{"formula": "Nb₃Ru₄Al(110) surface", "sg": "P4/mmm, No. 123", "case": "slab thickness = 4.3 Å", "xc": "HISS", "remark": "doubtful: it includes the strain energy of another functional's geometry", "specific surface energy [J/m^2]": 2.53}
{"formula": "MgCd₃Te₄(010) surface", "sg": "Cm, No. 8", "case": "slab thickness = 4.6 Å", "xc": "DFT-HSE06", "specific surface energy [J/m^2]": 0.20}
{"formula": "CoPt₂(110) surface", "sg": "I4/mmm, No. 139", "case": "slab thickness = 3.8 Å", "xc": "LDA+SOC", "remark": "doubtful: it includes the strain energy of another functional's geometry", "specific surface energy [J/m^2]": 2.69}
{"formula": "ThNiSi(110) surface", "sg": "I4₁md, No. 109", "case": "slab thickness = 7.1 Å", "xc": "DFT-PBEsol", "specific surface energy [J/m^2]": 1.72}
{"formula": "Sc₂PdAg(110) surface", "sg": "Fm3̄m, No. 225", "case": "slab thickness = 7.0 Å", "xc": "AM05", "specific surface energy [J/m^2]": 1.37}
{"formula": "Ti₄SnPN₂(112̄0) surface", "sg": "P6̄m2, No. 187", "case": "slab thickness = 7.8 Å", "xc": "PET-OMat-S (machine-learned potential)", "specific surface energy [J/m^2]": 1.69}
{"formula": "Mg2ZnN2", "sg": "I4/mmm", "case": "(110) surface, 6.6 Å film", "xc": "DFT-HSE06", "specific surface energy [J/m^2]": 0.62}
{"formula": "Ti5WRu6", "sg": "Immm", "case": "(001) surface, 19.4 Å film", "xc": "r2SCAN+SOC", "remark": "doubtful: it includes the strain energy of another functional's geometry", "specific surface energy [J/m^2]": 2.51}